Simulation summary

VW3 (No. 225), start: r²SCAN by G0W0 from r2SCAN -> τe at 2 eV (G₀W₀) 15.0 fs, G0W0 electron inelastic scattering length at 2 eV 8.5 nm, quasihole lifetime at 2 eV from one-shot GW 9.7 fs, G0W0 hole inelastic mean free path at 2 eV 4.0 nm, G0W0 electron inelastic scattering length at 5 eV 1.1 nm
Au2SnSb (P63/mmc) by G0W0 from r2SCAN -> τe at 2 eV (G₀W₀) 9.0 fs, G0W0 electron inelastic scattering length at 2 eV 10.0 nm, G0W0 electron inelastic scattering length at 5 eV 2.2 nm, quasihole lifetime at 2 eV from one-shot GW 9.5 fs, G0W0 hole inelastic mean free path at 2 eV 8.0 nm
MgZnIn2 (No. 123) by G0W0 from r2SCAN -> τe at 2 eV (G₀W₀) 12.9 fs, G0W0 electron inelastic scattering length at 2 eV 18.7 nm, G0W0 electron inelastic scattering length at 5 eV 4.2 nm, quasihole lifetime at 2 eV from one-shot GW 10.1 fs, G0W0 hole inelastic mean free path at 2 eV 14.4 nm
InGa3Al2 (No. 123), start: r²SCAN by G0W0 from r2SCAN -> τe at 2 eV (G₀W₀) 15.1 fs, G0W0 electron inelastic scattering length at 2 eV 22.5 nm, quasihole lifetime at 2 eV from one-shot GW 10.7 fs, G0W0 hole inelastic mean free path at 2 eV 14.6 nm, G0W0 electron inelastic scattering length at 5 eV 4.4 nm
Mg2SnN (No. 194) by G0W0 from r2SCAN -> τe at 2 eV (G₀W₀) 7.1 fs, G0W0 electron inelastic scattering length at 2 eV 11.4 nm, G0W0 electron inelastic scattering length at 5 eV 2.2 nm, quasihole lifetime at 2 eV from one-shot GW 4.9 fs, G0W0 hole inelastic mean free path at 2 eV 2.7 nm
L12 ScGa3 (Pm-3m) by G0W0 from r2SCAN -> τe at 2 eV (G₀W₀) 11.9 fs, G0W0 electron inelastic scattering length at 2 eV 6.5 nm, G0W0 electron inelastic scattering length at 5 eV 1.3 nm, quasihole lifetime at 2 eV from one-shot GW 10.5 fs, G0W0 hole inelastic mean free path at 2 eV 9.5 nm
AgBi3 (Imm2) by G0W0 from r2SCAN -> τe at 2 eV (G₀W₀) 8.8 fs, G0W0 electron inelastic scattering length at 2 eV 7.1 nm, G0W0 electron inelastic scattering length at 5 eV 2.0 nm, quasihole lifetime at 2 eV from one-shot GW 7.6 fs, G0W0 hole inelastic mean free path at 2 eV 5.4 nm
Ti3CdN (Pm-3m), start: r²SCAN by G0W0 from r2SCAN -> τe at 2 eV (G₀W₀) 2.6 fs, G0W0 electron inelastic scattering length at 2 eV 0.5 nm, quasihole lifetime at 2 eV from one-shot GW 4.3 fs, G0W0 hole inelastic mean free path at 2 eV 1.3 nm, G0W0 electron inelastic scattering length at 5 eV 0.4 nm